With DFT (r2SCAN), we obtain for trigonal Li$_{7}$Lu$_{3}$Cu$_{2}$As$_{6}$ (P-3m1) a volume of 16.3 A^3/atom. Calculations on triclinic NdTcB$_{2}$O$_{8}$ (P-1) with r²SCAN+rVV10 yield a volume of 13.5 A^3/atom. With HSEsol, we obtain for tetragonal Fr$_{4}$RbAu$_{5}$ (P4/m) a theoretical energy gap of 0.80 eV. With DFT (r2SCAN), we obtain for cubic NdSb (Fm-3m) a formation energy per atom of -1.45 eV/atom. Experimentally, it has a formation enthalpy of -58.8 kcal/mol (NaCl type). Calculations on hexagonal Ti$_{3}$N (P6$_{3}$22) with DFT-PBE yield a volume of 13.9 A^3/atom. Calculations on PH3BrCl3 (P1) (no spin) with r²SCAN+D4 yield a volume of 19.7 A^3/atom. Calculations on cubic CoS (F-43m) with r²SCAN+rVV10 yield a net spin moment of 0.00 μB per atom. Calculations on tetragonal BaAuI$_{3}$ (P4/nmm) with hybrid DFT (HSE06) yield a formation energy per atom of -1.23 eV/atom.